Compound; Symmetry; Case; Theory; Remark; Result
Se4TeTi; Cmc21; -; optB86b-vdW; -; "calculated density 5.28 g/cm3; formation energy with respect to competing phases 8 meV atom⁻¹"
ZnTe, doped with 10^18.3 cm⁻³ Li, grown at 625 °C with anion share 0.8; -; -; VASP (PBEsol with hybrid band edges); -; "log₁₀ of the hole density in cm⁻³ 17.29; log10 of the solubility limit in cm⁻³ 20.19; supersaturation of the dopant -0.258 eV"
CaO2 (calcium peroxide); C2/c; (10-1)-oriented surface; r2SCAN+rVV10; -; ionization potential (IP) 5.31 eV
AlPO4 (ATO, 360 K, 8 bar); -; -; PBE-D3(BJ); -; ΔE vs. quartz 8.06 kJ/mol per T
TaReO6; R3; -; r2SCAN meta-GGA; -; V/N 13.5 Å³/atom
IrS2Tl; R-3m; -; HSE06 hybrid DFT; -; calculated min. direct gap 1.33 eV
RbNaPd4P4; Pmc21; -; r2SCAN meta-GGA; -; ΔEf -0.52 eV/atom
CaYCuI6; P312; -; DD-r2SCANH with spin-orbit coupling; -; Eg^dir − Eg (DD-r2SCANH) 0.03 eV
ZrIr5AuAl3; P4/mmm; -; r2SCAN meta-GGA; -; ΔEf -0.87 eV/atom
HgSSeZn; P3m1; -; a fit to the RPA's screening (on r2SCAN's bands); -; reciprocal screening length 1.22 Å⁻¹
AsBaK; F-43m; -; r2SCAN meta-GGA; -; calculated band gap 1.31 eV
CuBr, doped with 10^16 cm⁻³ Li, grown at 100 °C with anion share 1; -; -; HSE (33% exact exchange) with PBEsol spin-orbit shift; -; acceptor ionization energy 0.238 eV
GaAlWO6; P42nm; -; r2SCAN+rVV10; -; net magnetization 0.00 μB/atom
In2Pt3; P63/mmc; -; DFT (PBE); -; net magnetization 0.00 μB/atom
HfO2: monoclinic HfO2 with 1 Ti added, and 1 Hf and 1 O removed, structure aee370; -; -; our DFT code (PBEsol); -; energy relative to the initial configuration -0.41 eV
ScBe3AlC3; P21/m; -; HSE06 hybrid DFT; -; calculated min. direct gap 0.79 eV
WS2:Ta ([Ta] = 10^20 cm⁻³, growth temperature 900 °C, anion share 0); -; -; VASP (PBEsol with hybrid band edges); in holes, at the solubility limit; log₁₀(doping limit/cm⁻³) 19.92
Rb2SnGeO3; P213; -; r2SCAN meta-GGA; -; ΔEf -1.57 eV/atom
BaCsSb; Pnma; -; r2SCAN+rVV10; -; net magnetization 0.00 μB/atom
AlNZr3; Cmcm; -; r2SCAN meta-GGA; -; net magnetization 0.00 μB/atom
10^17.5 cm⁻³ Si in AlGaN with 88% Al, grown at 1300 °C and Δμ(N) = −1 eV; -; -; VASP (PBEsol, Makov-Payne); -; "log10 electron carrier concentration (cm^-3) 17.28; log10 of the concentration of fixed negative charges in cm⁻³ 16.7; supersaturation of the n-type dopant -0.960 eV"
BiIrWO6; Pna21; Nb on W's site; r2SCAN, against HSE06's band edges; -; "EA − EV 0.23 eV; depth of the defect's deepest level from the nearer band edge 0.23 eV"
CsCu2Se2; I4/mmm; -; DFT (PBE); -; net magnetization 0.00 μB/atom
As4NeO6Xe; Cm; -; vdW-DF3-opt2; -; "calculated density 3.74 g/cm3; formation energy with respect to competing phases 13 meV atom⁻¹"